Formula, Case, Method, Remark, Stable charge across the gap of In0.5Ga0.5As [e]
an As vacancy near the interface of pseudomorphic In0.5Ga0.5As on InP(001), "0.8 Å into the In0.5Ga0.5As from interface 1, at a site bonded to 1 Ga + 3 In", HSE06, one site in one model; shallow levels aren't counted, 1
near-interface As vacancy complexed with 2 F atoms at Al2O3/cation-terminated In0.5Ga0.5As(001), "2.0 Å into the In0.5Ga0.5As from interface 1, the upper cation-terminated (001) face of In0.5Ga0.5As against Al2O3", HSE06, one site in one model; shallow levels aren't counted, 1